Simulation summary

Within DFT-r2SCAN, Pb2O3 (P21/c) is found to have a least Grüneisen parameter of a zone-centre line above 50 cm⁻¹ of -1.41, a highest zone-centre line's Grüneisen parameter of 1.11, a highest zone-centre line's slope with pressure of 8.13 cm⁻¹ per GPa, a highest vibration at Γ, without the longitudinal shift of 565 cm⁻¹, a slope with pressure of the highest Raman-active line of 8.13 cm⁻¹ per GPa and a bulk modulus under hydrostatic pressure of 77 GPa.

Within DFT-r2SCAN, Pb15TiO17 (Pmm2) is found to have a least Grüneisen parameter of a zone-centre line above 50 cm⁻¹ of -0.53, a highest zone-centre line's Grüneisen parameter of -0.53, a highest zone-centre line's slope with pressure of -21.08 cm⁻¹ per GPa, a highest vibration at Γ, without the longitudinal shift of 801 cm⁻¹, a slope with pressure of the highest Raman-active line of -21.08 cm⁻¹ per GPa and a bulk modulus under hydrostatic pressure of 20 GPa.

Within r²SCAN+rVV10, Al2GeTe (I-42d) is found to have a least Grüneisen parameter of a zone-centre line above 50 cm⁻¹ of -1.55, a highest zone-centre line's Grüneisen parameter of 1.13, a highest Raman-active line's slope with pressure of 7.69 cm⁻¹ per GPa, a highest zone-centre line's slope with pressure of 7.69 cm⁻¹ per GPa, a highest vibration at Γ, without the longitudinal shift of 390 cm⁻¹ and a bulk modulus under hydrostatic pressure of 57 GPa.

YAl2Ge2 (P-3m1) was studied in DFT-r2SCAN, where its least Grüneisen parameter of a zone-centre line above 50 cm⁻¹ equals 1.13, its highest zone-centre line's Grüneisen parameter equals 1.54, its highest zone-centre line's slope with pressure equals 5.95 cm⁻¹ per GPa, its highest vibration at Γ, without the longitudinal shift equals 301 cm⁻¹, its highest Raman-active line's slope with pressure equals 5.95 cm⁻¹ per GPa and its bulk modulus under hydrostatic pressure equals 78 GPa.

Ag2HgSnSeS3 (Cm) was studied in r²SCAN+rVV10, where its least Grüneisen parameter of a zone-centre line above 50 cm⁻¹ equals -0.89, its highest zone-centre line's Grüneisen parameter equals 1.43, its highest Raman-active line's slope with pressure equals 9.69 cm⁻¹ per GPa, its highest zone-centre line's slope with pressure equals 9.69 cm⁻¹ per GPa, its highest vibration at Γ, without the longitudinal shift equals 338 cm⁻¹ and its bulk modulus under hydrostatic pressure equals 50 GPa.

WGeAs (C2/m) was studied in DFT-r2SCAN, where its least Grüneisen parameter of a zone-centre line above 50 cm⁻¹ equals 0.70, its highest zone-centre line's Grüneisen parameter equals 1.89, its highest zone-centre line's slope with pressure equals 3.45 cm⁻¹ per GPa, its highest vibration at Γ, without the longitudinal shift equals 296 cm⁻¹, its highest Raman-active line's slope with pressure equals 3.45 cm⁻¹ per GPa and its bulk modulus under hydrostatic pressure equals 162 GPa.

Within DFT-r2SCAN, TmCoGe (Pnma) is found to have a least Grüneisen parameter of a zone-centre line above 50 cm⁻¹ of 0.61, a highest zone-centre line's Grüneisen parameter of 1.53, a highest zone-centre line's slope with pressure of 3.60 cm⁻¹ per GPa, a highest vibration at Γ, without the longitudinal shift of 242 cm⁻¹, a highest Raman-active line's slope with pressure of 3.60 cm⁻¹ per GPa and a bulk modulus under hydrostatic pressure of 103 GPa.

Within r²SCAN+rVV10, InGeTe (R-3m) is found to have a least Grüneisen parameter of a zone-centre line above 50 cm⁻¹ of 0.40, a highest zone-centre line's Grüneisen parameter of 0.40, a highest Raman-active line's slope with pressure of 3.71 cm⁻¹ per GPa, a highest zone-centre line's slope with pressure of 3.71 cm⁻¹ per GPa, a highest vibration at Γ, without the longitudinal shift of 255 cm⁻¹ and a bulk modulus under hydrostatic pressure of 28 GPa.

Within DFT-r2SCAN, Ti8O13 (R-3) is found to have a least Grüneisen parameter of a zone-centre line above 50 cm⁻¹ of -0.43, a highest zone-centre line's Grüneisen parameter of 1.45, a highest zone-centre line's slope with pressure of 5.78 cm⁻¹ per GPa, a highest vibration at Γ, without the longitudinal shift of 713 cm⁻¹, a slope with pressure of the highest Raman-active line of 5.78 cm⁻¹ per GPa and a bulk modulus under hydrostatic pressure of 179 GPa.

CaCo2Si2 (I4/mmm) was studied in DFT-r2SCAN, where its least Grüneisen parameter of a zone-centre line above 50 cm⁻¹ equals 0.85, its highest zone-centre line's Grüneisen parameter equals 1.10, its highest zone-centre line's slope with pressure equals 3.80 cm⁻¹ per GPa, its highest vibration at Γ, without the longitudinal shift equals 403 cm⁻¹, its highest Raman-active line's slope with pressure equals 3.80 cm⁻¹ per GPa and its bulk modulus under hydrostatic pressure equals 116 GPa.

NdPO4 (P6222) was studied in DFT-r2SCAN, where its least Grüneisen parameter of a zone-centre line above 50 cm⁻¹ equals -2.40, its highest zone-centre line's Grüneisen parameter equals 0.65, its highest zone-centre line's slope with pressure equals 6.87 cm⁻¹ per GPa, its highest vibration at Γ, without the longitudinal shift equals 1110 cm⁻¹, its slope with pressure of the highest Raman-active line equals 6.87 cm⁻¹ per GPa and its bulk modulus under hydrostatic pressure equals 105 GPa.

Cu2GaAlO4 (P-3m1) was studied in DFT-r2SCAN, where its least Grüneisen parameter of a zone-centre line above 50 cm⁻¹ equals -1.77, its highest zone-centre line's Grüneisen parameter equals 1.05, its highest zone-centre line's slope with pressure equals 4.80 cm⁻¹ per GPa, its highest vibration at Γ, without the longitudinal shift equals 793 cm⁻¹, its slope with pressure of the highest Raman-active line equals 5.21 cm⁻¹ per GPa and its bulk modulus under hydrostatic pressure equals 173 GPa.